Computed values

(0001) face of graphite, one impact of a neutral 5 eV Ar atom, incident at 60° from the normal, on a line that passes 1.74 Å from C at the top and 1.03 Å from C at the top, slab at 0 K, at the moment of the greatest force on the projectile | PBEsol on r²SCAN geometries (remark: not checked against measurements; one trajectory, not a mean) | E_pot relative to the resting slab plus the isolated projectile: 0.88 eV
bare W(100), one impact of a neutral 15 eV He atom, incident along the normal, on a line that passes 0.81 Å from W at the top and 1.67 Å from W 1.5 Å below the top, slab at 0 K, at the moment of the greatest force on the projectile | r²SCAN (remark: not checked against measurements; one trajectory, not a mean) | E_pot relative to the resting slab plus the isolated projectile: 9.34 eV